Computed values

Calculations on In3AlSb2As2 in R3m (-2.4% biaxial strain in the (0001) plane) with r2SCAN yield a strain normal to the (0001) plane of 1.388 %.